Q: What does PET-MAD-S 1.6+D3(BJ) (machine-learned potential) give for ZnPInS4 (Imma)?
A: The formation energy from the elements is -0.6 eV atom⁻¹.